{"formula": "(010)-oriented monoclinic ordered In₀.₈Al₀.₂As₀.₆Sb₀.₄ surface", "sg": "Cm", "case": "t_film = 4.4 Å", "xc": "HSE", "conduction band minimum below the vacuum level [eV]": 3.48}